DFT results

We ran r2SCAN+rVV10 on RuS₄Ta in Amm2, No. 38 (remark: elastically unstable) and found that its elastic stiffness C44 is -5.3 GPa, its elastic stiffness C55 is 64.0 GPa and its elastic stiffness C66 is 26.3 GPa.

We ran r²SCAN on BaCu₂Ga in R3̄m, No. 166 and found that its elastic stiffness C11 is 128 GPa, its elastic stiffness C12 is 46.4 GPa, its elastic stiffness C13 is 18.3 GPa, its elastic stiffness C33 is 93.6 GPa, its elastic stiffness C44 is 8.3 GPa and its elastic stiffness C14 is -2.1 GPa.

When Ba₆O₁₅Rh₅ in R32, No. 155 is calculated with r²SCAN, the elastic stiffness C11 is 138 GPa, the elastic stiffness C12 is 56.7 GPa, the elastic stiffness C13 is 60.0 GPa, the elastic stiffness C33 is 231 GPa, the elastic stiffness C44 is 39.9 GPa and the elastic stiffness C14 is -1.9 GPa.

When As₂GeO₈Sr in C2/m, No. 12 is calculated with r²SCAN, the elastic stiffness C44 is 54.8 GPa, the elastic stiffness C55 is 48.1 GPa, the elastic stiffness C66 is 52.1 GPa, the elastic stiffness C15 is -21.6 GPa, the elastic stiffness C25 is -16.7 GPa and the elastic stiffness C35 is -16.3 GPa.

When CuLaSn in P6₃/mmc, No. 194 is calculated with r²SCAN, the elastic stiffness C11 is 148 GPa, the elastic stiffness C12 is 50.5 GPa, the elastic stiffness C13 is 43.7 GPa, the elastic stiffness C33 is 88.5 GPa and the elastic stiffness C44 is 44.9 GPa.

When Ba₂GaZn₃ in Fmmm, No. 69 is calculated with r²SCAN, the elastic stiffness C44 is 11.7 GPa, the elastic stiffness C55 is 12.9 GPa and the elastic stiffness C66 is 5.3 GPa.

We ran r²SCAN on cubic inverse Heusler GaMn₂Rh (remark: elastically unstable) and found that its elastic stiffness C11 is 112 GPa, its elastic stiffness C12 is 143 GPa and its elastic stiffness C44 is 110 GPa.

When Ag₂BaS₃SeSi in P1, No. 1 is calculated with r²SCAN, the elastic stiffness C45 is 1.7 GPa, the elastic stiffness C46 is 2.4 GPa and the elastic stiffness C56 is -4.4 GPa.